r2SCAN + transition-state theory with r2SCAN vibrations predicts that ScSi (Cmcm) (0.2 at.% excess Si) (remark: this method missed its lab check on diffusion in compounds; a lower path may exist) has a Arrhenius activation energy at 300 °C of the net-transport (not tracer) diffusivity of Sc (along a) of 2.13 eV, a log10 of the net-transport (not tracer) diffusivity of Sc in cm²/s at 100 °C (along a) of -34.2, a log10 of the net-transport (not tracer) diffusivity of Sc in cm²/s at 300 °C (along a) of -24.2, a log10 of the net-transport (not tracer) diffusivity of Sc in cm²/s at 400 °C (along a) of -21.4, a prefactor of the net-transport (not tracer) diffusivity of Sc (along a) of 4e-06 cm²/s and an activation volume of the net-transport (not tracer) diffusivity of Sc (along a) of 1.29 atomic volumes.
r2SCAN + transition-state theory with r2SCAN vibrations gives the Sc-Al compound ScAl (#221) (0.2 at.% excess Sc) (remark: this method missed its lab check on diffusion in compounds; a lower path may exist) a Arrhenius activation energy at 300 °C of the net-transport (not tracer) diffusivity of Sc of 2.65 eV, a log10 of the net-transport (not tracer) diffusivity of Sc in cm²/s at 100 °C of -35.1, a log10 of the net-transport (not tracer) diffusivity of Sc in cm²/s at 300 °C of -23.4, a log10 of the net-transport (not tracer) diffusivity of Sc in cm²/s at 400 °C of -19.9, a prefactor of the net-transport (not tracer) diffusivity of Sc of 0.8 cm²/s and an activation volume of the net-transport (not tracer) diffusivity of Sc of 1.23 atomic volumes.